DFT results

Task: estimate the DFT-r2SCAN result for YFe2Co2 [#139].
Answer: on-site magnetic moment m_Y -0.26 Bohr magnetons, on-site magnetic moment m_Fe 2.81 Bohr magnetons and on-site magnetic moment m_Co 1.60 Bohr magnetons

Task: estimate the DFT-r2SCAN result for La2Mg4CoPd [#38].
Answer: μ_0M_s 0.080 T and spin polarization of the density of states at the Fermi level -13 %